Simulation summary

| crystal | space group | case | method | result |
|---|---|---|---|---|
| GeMn6Si | P4/mmm | (112) face | RPBE | hydrogen adsorption energy calculated with the RPBE functional -0.73 eV; sulfur adsorption energy calculated with the RPBE functional -2.16 eV; ΔE_H* − ΔE_S* (RPBE) 1.43 eV |
| Fe3Ga2Mn3 | Pmmm | (112) face | RPBE | hydrogen adsorption energy calculated with the RPBE functional -0.808 eV |
| CuGaS4Zn2 | I-4 | (100) face | RPBE | hydrogen adsorption energy calculated with the RPBE functional 0.01 eV |
| O2ZnZr4 | Cmcm | (130) face | RPBE | hydrogen adsorption energy calculated with the RPBE functional -1.18 eV |